Simulation summary

Q: What does rVV10 give for disodium octaborate (Na₂B₈O₁₃) in P2₁/c, monoclinic?
A: The ΔHf is -2.50 eV/atom.
In the lab, Na2B8O13 (P21/c) shows a formation enthalpy of -5902.8 kJ/mol (298 K).

Q: What does vdW-DF3-opt2 give for tungsten tetraboride (WB₄) in P6₃/mmc, hexagonal?
A: The ΔHf is -0.24 eV/atom.